First-principles data

| Formula | Symmetry | System | Theory | Remark | Result |
|---|---|---|---|---|---|
| polar o-HfO2 with 12.5% of the cations replaced by Gd and 3.12% of the O sites left vacant as compensation | - | (111) growth plane, +2% biaxial strain, disorder represented by a single quasi-random Hf28Gd4O62 supercell | DFT-r2SCAN | not checked against measurements; the polar phase is strongly distorted | lattice constant a 5.303 Å; lattice constant b 5.151 Å; lattice constant c 5.147 Å |
| carbon | Fd-3m | nitrogen interstitial, charge +1, atom: N with 3 C at 1.26 to 1.40 Å, part of the defect | r²SCAN ΔSCF | such values missed their lab check | initial-state part of the N 1s shift (relative to N on C's site at charge +1) -4.24 eV |
| clean Cu(111) | - | reaction Si(nPr)Cl3 → SiC3H7Cl2* + Cl* (Si(nPr)Cl3 = trichloro(propyl)silane), in-plane cell area 0.88 nm², pressure of the gas 10 Pa | transition-state theory on r²SCAN+rVV10 | this method missed its lab check on sticking probabilities; with estimated vibrations | log10 of the prefactor of the reaction from the adsorbed state in s⁻¹ (250 °C) 12.8; log10 of the rate constant of the reaction from the adsorbed state in s⁻¹ (250 °C) 3.1 |
| dissociation step [In(C3H2O4)(H2O)4]⁺ = [In(C3H2O4)(OH)(H2O)3] + H⁺ (aqueous) | - | ligand, in any protonation state: malonate | ωB97M-V/SMD//B3LYP-D4 with 12 explicit outer waters | this method missed its lab check; the method's mean absolute error on like measurements is 1.6 log units | pKa at 25 °C 3.9; standard Gibbs energy of reaction at 25 °C 22.0 kJ/mol |
| Si(110) slab with one H adsorbed on each Si atom of the top layer | - | reaction Si-H* + SiMe3(NMe2) → Si-SiMe3* + HNMe2 (SiMe3(NMe2) = (dimethylamino)trimethylsilane), 1.25 nm² supercell | HSE06-D3(BJ)//r²SCAN+rVV10 | not checked against measurements | reaction energy (from the separated reactants to the adsorbed products) -0.22 eV; reaction energy (from the separated reactants to the separated products) 0.13 eV; desorption energy of the gaseous product 0.35 eV |
| SiH2F* → SiH2* + F* on the Si-terminated CoSi2(111) surface | - | - | optB88-vdW//rev-vdW-DF2 | not checked against measurements | reaction energy (each species adsorbed separately) 0.15 eV |
| nickel disilicide | Fm-3m | randomly located hydrogen interstitial defects (H_i), 2.9 for every 100 atomic sites of the perfect crystal | r²SCAN on PBEsol geometries | - | density of states at the Fermi level 0.23 states/(eV atom) |
| tantalum disilicide | P6222 | vacancy-mediated cobalt diffusion, on the Si sublattice, in a pair with one Si vacancy | PBEsol on r²SCAN geometries | the same calculation in r2SCAN missed its lab check | activation energy of diffusion at a fixed vacancy concentration 1.02 eV |
| an isolated pair of neutral Mo and Xe atoms | - | lowest electronic state found | scalar-relativistic r²SCAN | - | highest occupied orbital energy (2.4 Å apart) -3.26 eV; highest occupied orbital energy (2.6 Å apart) -3.51 eV; highest occupied orbital energy (2.8 Å apart) -3.77 eV; highest occupied orbital energy (3 Å apart) -4.01 eV; highest occupied orbital energy (3.25 Å apart) -4.27 eV; highest occupied orbital energy (3.5 Å apart) -4.48 eV |
| gaseous PtMe | - | name: methylplatinum | PBE0-D3(BJ)//ωB97X-D3(BJ) | not checked against measurements; includes a large, rough spin-orbit shift | vertical electron affinity 1.35 eV; adiabatic electron affinity 1.39 eV; anion vertical detachment energy 1.38 eV |
| a-InGaZnO (In:Ga:Zn = 1:3:2) | - | O atom (bonded to 2 In and 2 Ga; 3.89 Å from the defect) at an O vacancy (charge 0; the missing O was bonded to 2 In, 1 Ga and 1 Zn; nearest metals In at 1.8 Å, In at 1.9 Å, Ga at 2.2 Å, Zn at 2.5 Å and Ga at 3.6 Å) | DFT-r2SCAN | such values missed their lab check; a learned potential made the glass | quadrupole coupling C_Q of ¹⁷O 1.95 MHz; field-gradient asymmetry η 0.86 |
| Mn substituting for Cu at the (211) twin boundary in θ-CuAl2 | - | solute coverage of 1.36 nm⁻² | DFT-r2SCAN | not checked against measurements; may include another fault beside the boundary | segregation energy from the same sort of site in bulk CuAl2 (negative if bound) (most stable site) -0.23 eV |